Simulation summary

With SCAN+rVV10, we obtain for MnPd2In (Fm-3m) (+3% isotropic strain within the (001) plane) a total magnetic moment per atom of 1.11 μB per atom.
Calculations on TiHf2NbO8 (Cm) (under uniaxial strain of +2.4% in the [001] direction) with SevenNet-l3i5 (machine-learned potential) yield an elastic strain energy of 4.606 meV atom⁻¹ and a uniaxial stress (tension positive) of 4.593 GPa.
Calculations on Ta2GaC MAX phase (+1% isotropic strain within the (0001) plane) with LDA yield a near-Fermi-level density of states (DOS, window half-width ≈ 0.2 eV) of 0.411 states/eV per atom.
With HSE06, we obtain for URuB4 (Cmmm) a near-Fermi-level density of states (DOS, window half-width ≈ 0.4 eV) of 0.338 states/eV per atom.
Calculations on CuCrO4 (copper chromate) (Cmcm) (under uniaxial strain of +1.6% in the [100] direction) with HSE06 yield a total magnetic moment per atom of 0.17 μB per atom.
Calculations on Ta4TiV3Fe4 (P2/m) with OFR2 yield an E_f of -0.18 eV per atom.
Calculations on FeSbSe (P21/c) (-2.4% isotropic strain within the (001) plane) with PBEsol (remark: doubtful) yield an effective mass of electrons of 0.76 mₑ.
With PBEsol, we obtain for FeIr2Ge (Fm-3m) an average Fermi velocity of 2.010 10⁵ m/s, a spin polarization around the Fermi energy of -65.12 % and a maximum spin magnetic moment on a single atom of 2.788 Bohr magnetons.